Simulation summary

According to MACE-MPA-0 (machine-learned potential), a 2D sheet of FeBr2 (strained +2% along both in-plane axes) (remark: without LO-TO splitting) has a highest Γ-point phonon frequency of 191 cm-1.

According to PBE, ordered InP0.25As0.75 in #156 (remark: without LO-TO splitting) has a highest Γ-point phonon frequency of 297 cm-1.

According to PET-OMAD-S+D3(BJ) (machine-learned potential), AlGa2As3 in #156 (+2.4% (0001) biaxial strain, out-of-plane dimension fixed) (remark: without LO-TO splitting) has a highest Γ-point phonon frequency of 355 cm-1.

At the SevenNet-l3i5 (machine-learned potential) level, ordered Sn0.5Si0.5Se2 in #5 (remark: without LO-TO splitting) shows a highest Γ-point phonon frequency of 413 cm-1.

According to PET-OMat-S (machine-learned potential), Pd8PtFe2Mn in #25 (remark: without LO-TO splitting) has a highest Γ-point phonon frequency of 208 cm-1.

According to PBE, Ga3GdO6 in #8 (constrained to the InGa3O6 lattice) (remark: without LO-TO splitting) has a highest Γ-point phonon frequency of 780 cm-1.

At the PET-OMAD-S (machine-learned potential) level, CdAlZr4 in #187 (remark: without LO-TO splitting) shows a highest Γ-point phonon frequency of 282 cm-1.

At the r2SCAN+rVV10 level, rhombohedral graphite (C) (biaxial ε∥ = +2%, (0001) plane) (remark: without LO-TO splitting) shows a highest Γ-point phonon frequency of 1475 cm-1. In experiments on unstrained C (diamond, Fd-3m), the highest zone-centre phonon is 1332 cm⁻¹ (single crystal, Raman).